Crystal & Space group & Case & Method & Remark & Result \\
\hline
trigonal Ag$_2$ZnY$_3$ & No. 164 & - & PET-OMAD-S (machine-learned potential) & - & polycrystalline shear wave velocity 2.040 km/s; Debye temperature Θ$_D$ from the average sound velocity 240.4 K \\
Hf2Ti6C5 & Cm & V substituting for Hf (4-fold site), 1 in 4 & SevenNet-l3i5 (machine-learned potential) & - & ΔE$_{sub}$ 0.53 eV \\
Fe5CoPt2 & I4/mmm & neutral Pt vacancy, 32-atom cell & PBEsol & - & electronic DOS in a window of about ±0.4 eV centered on the Fermi energy 1.159 states/eV per atom; spin polarization near E$_F$ -35.26 %; total spin moment m$_s$ of the cell 61.93 μ_B; maximum local spin moment 2.703 μ_B \\
tetragonal CoNb$_2$ & No. 140 & - & r2SCAN & - & electronic DOS in a window of about ±0.2 eV centered on the Fermi energy 0.865 states/eV per atom \\
tetragonal Co$_8$Ti$_7$Lu & No. 139 & close pair & r2SCAN & - & electronic DOS in a window of about ±0.4 eV centered on the Fermi energy 0.561 states/eV per atom; spin polarization near E$_F$ 58.77 %; total spin moment m$_s$ of the cell 13.16 μ_B; maximum local spin moment 1.431 μ_B; pair association energy (negative favors association) -0.187 eV \\
(11$\bar{2}$0) rhombohedral InAg$_3$Au surface & No. 160 & 7.4 Å film & SevenNet-l3i5 (machine-learned potential) & - & surface energy 0.60 J m-2 \\
(100) trirutile nickel tantalate surface & - & 4.7 Å film & HLE16 & - & magnetization M 0.22 μB/atom \\
tetragonal Al$_4$NiRhIr$_2$ & No. 99 & - & r2SCAN & - & unit cell dimension a 2.972 Å; lattice parameter c 11.74 Å \\
tetragonal FePdCl$_4$ & No. 82 & - & B3PW91 & doubtful & theoretical largest E$_g$ near the Fermi energy 1.553 eV; theoretical highest occupied to lowest unoccupied eigenvalue gap 1.553 eV \\
(110) tetragonal CuMo surface & No. 123 & 3.6 Å film & PBEsol & - & surface energy 2.22 J m-2 \\
cubic Mo$_3$Sb & No. 223 & - & PBEsol & - & maximum zone-centre vibrational frequency of the computational cell 245.4 cm⁻¹; ν$_H$ 0.311; speed of sound (longitudinal, polycrystalline) 5.980 km/s; polycrystalline shear wave velocity 3.133 km/s; Debye temperature Θ$_D$ from the average sound velocity 412.6 K \\
TiAl7 & Fm-3m & - & TASK & - & electronic DOS in a window of about ±0.4 eV centered on the Fermi energy 0.509 states/eV per atom \\
trigonal cadmium diiodide & No. 164 & In substituting for Cd (In$_{Cd}$) (site 3 of 3), 1 in 12 & rev-vdW-DF2 & - & ΔE$_{sub}$ 0.63 eV \\
monoclinic Zn$_2$Cd$_4$S$_3$Te$_3$ & No. 8 & - & HSE06 & - & ρ 5.242 g cm⁻³; average nearest-neighbor distance ⟨d$_{NN}$⟩ 2.545 Å; unit cell dimension a 22.78 Å; b 4.254 Å; lattice parameter c 6.925 Å; β (conventional cell) 90.13 deg \\
cubic RuBa$_2$LiO$_6$ & No. 225 & Cu substituting for Li (Cu$_{Li}$), 1 in 4 & r2SCAN & - & unit cell dimension a 8.052 Å; avg. dopant–NN distance (6 neighbors) 2.062 Å; change in cell volume per atom -0.348 % \\
monoclinic ordered Hg$_{0.6}$Zn$_{0.4}$Te & No. 8 & - & r2SCAN & - & unit cell dimension a 7.817 Å; b 4.513 Å; lattice parameter c 18.68 Å \\